With r²SCAN, we obtain for scandium at the Σ5 (210)[001] symmetric tilt grain boundary in fcc rhodium (area per solute atom of 0.81 nm²) (remark: this method missed its lab check) a segregation energy from a substitutional site in bulk Rh (negative if bound) (most stable site) of -0.55 eV.